ωB97M-V/SMD//B3LYP-D4 predicts that the scission of the Si-N bond of Si(NH₂)₃-NH₂ (a Si3N4 model cluster) by HF₂⁻ in aqueous solution (2 further explicit waters, etchant at 1 mol/L, associative path) (remark: this method missed its lab check; ωB97M-V's Si-N barriers are far below those from measured etch rates) has a gas-phase electronic part of the Gibbs energy barrier at 25 °C of 21.9 kJ/mol, a continuum solvation part of the Gibbs energy barrier at 25 °C of -42.2 kJ/mol, a zero-point part of the Gibbs energy barrier at 25 °C of 15.9 kJ/mol, a thermal enthalpy part of the Gibbs energy barrier at 25 °C of 1.2 kJ/mol and an entropic (-TΔS) part of the Gibbs energy barrier at 25 °C of 45.5 kJ/mol.
RPBE at r2SCAN's lattice predicts that a defect pair of Si replacing Ga and Mg replacing Ga in GaP (charge 0, Cs symmetry, local vibrational mode: the 3rd highest of 4 found about its light atoms) has a harmonic wavenumber (64-site cell, one k-point) of 453 cm-1.
r2SCAN-D4/SMD//B3LYP-D4 predicts that the aqueous Si(GeH₃)₃-GeH₃ + NH₂O⁻ reaction (Si–Ge cleavage, SiGe cluster model) (3 further explicit waters, etchant at 1 mol/L, associative path) (remark: this method missed its lab check) has a Gibbs energy of the reactant complex relative to the separated reactants (25 °C) of 25.1 kJ/mol, a Gibbs energy of the first transition state relative to the separated reactants (Si-O forms, 25 °C) of 37.2 kJ/mol, a Gibbs energy of the first intermediate relative to the separated reactants (adduct, 25 °C) of 13.7 kJ/mol, a Gibbs energy of the second intermediate relative to the separated reactants (with the bond broken and a new group on the center, 25 °C) of 43.3 kJ/mol, a Gibbs energy of the third transition state relative to the separated reactants (H transfer, 25 °C) of 70.4 kJ/mol and a Gibbs energy of the product complex relative to the separated reactants (25 °C) of -24.9 kJ/mol.
ωB97M-V/SMD//B3LYP-D4 predicts that the oxidation of the Si–Ge bond in SiH(GeH₃)₂-GeH₃ (a cluster model of SiGe) by aqueous H₂O₂ in the presence of F⁻ (3 further explicit waters, etchant at 1 mol/L, its parts already together, multistep oxidation) (remark: this method missed its lab check; ωB97M-V's barriers for Ge and SiGe are far above those from measured etch rates) has a gas-phase electronic part of the Gibbs energy barrier at 25 °C of -20.4 kJ/mol, a continuum solvation part of the Gibbs energy barrier at 25 °C of 88.3 kJ/mol, a zero-point part of the Gibbs energy barrier at 25 °C of -8.3 kJ/mol, a thermal enthalpy part of the Gibbs energy barrier at 25 °C of 3.1 kJ/mol and an entropic (-TΔS) part of the Gibbs energy barrier at 25 °C of 47.5 kJ/mol.